{"formula": "Pd₂ScY", "sg": "Fm-3m", "case": "(1 1 0) slab, 7.1 Å thick film", "xc": "HSE06", "remark": "doubtful: it includes the strain energy of another functional's geometry", "surface energy [J/m²]": 1.1}
{"formula": "CuAg", "sg": "R-3m", "case": "(11-20) slab, 8.3 Å thick film", "xc": "rMS-RPBEl", "remark": "doubtful: it includes the strain energy of another functional's geometry", "surface energy [J/m²]": 1.1}
{"formula": "SnCd₄S₃Te₂", "sg": "R3m", "case": "(11-20) slab, 8.3 Å thick film", "xc": "r2SCAN", "remark": "doubtful: the cells may differ in a second way, such as a distortion that only some of them made, so their differences needn't come from the stated change", "surface energy [J/m²]": 0.1}
{"formula": "bct Sn", "sg": "I4/mmm", "case": "(101) surface, 12.8 Å film", "observed": "Sn (I41/amd): mean surface energy = 0.685 J/m² (at the melting point)", "xc": "r²SCAN+SOC", "remark": "doubtful", "surface energy [J/m²]": 0.3}
{"formula": "BiSrF₅", "sg": "C2/c", "case": "(1 1 0) slab, 8.4 Å thick film", "xc": "r2SCAN", "surface energy [J/m²]": 0.4}
{"formula": "TaTi₈", "sg": "I4/mmm", "case": "(1 1 0) slab, 6.1 Å thick film", "xc": "r2SCAN", "surface energy [J/m²]": 1.7}
{"formula": "Cr₈W", "sg": "I4/mmm", "case": "(1 1 0) slab, 12.1 Å thick film", "xc": "r²SCAN+rVV10", "remark": "doubtful: it includes the strain energy of another functional's geometry", "surface energy [J/m²]": 3.9}
{"formula": "ZnCd₄SSe₄", "sg": "R3m", "case": "(11-20) slab, 6.3 Å thick film", "xc": "HISS", "remark": "doubtful: it includes the strain energy of another functional's geometry", "surface energy [J/m²]": 0.4}
{"formula": "CdAg₂GeS₄", "sg": "I-42m", "case": "(1 0 0) slab, 8.4 Å thick film", "xc": "PET-MAD-S 1.6 (machine-learned potential)", "surface energy [J/m²]": 0.7}
{"formula": "PtCuSb", "sg": "Cmce", "case": "(0 0 1) slab, 12.9 Å thick film", "xc": "PET-OMAD-S (machine-learned potential)", "surface energy [J/m²]": 1.4}
{"formula": "NiZrSi₂", "sg": "Cmcm", "case": "(0 0 1) slab, 7.6 Å thick film", "xc": "BEEF-vdW", "remark": "doubtful: it includes the strain energy of another functional's geometry", "surface energy [J/m²]": 1.5}
{"formula": "CmCl3", "sg": "P63/m", "case": "(10-10) surface, 6.4 Å film", "xc": "HSE12", "remark": "doubtful: it includes the strain energy of another functional's geometry", "surface energy [J/m²]": 0.1}
{"formula": "Ti₄C₂AsP", "sg": "P-6m2", "case": "(11-20) slab, 4.7 Å thick film", "xc": "r2SCAN", "surface energy [J/m²]": 2.3}
{"formula": "Cu₄Ag", "sg": "P4/nmm", "case": "(1 0 0) slab, 10.8 Å thick film", "xc": "EAM (force field)", "surface energy [J/m²]": 1.3}
{"formula": "MoW₂Nb", "sg": "F-43m", "case": "(1 1 0) slab, 11.2 Å thick film", "xc": "r2SCAN", "surface energy [J/m²]": 3.2}
{"formula": "Al2Si2O7", "sg": "P21/c", "case": "(010) surface, 14.0 Å film", "xc": "SevenNet-l3i5 (machine-learned potential)", "surface energy [J/m²]": 1.0}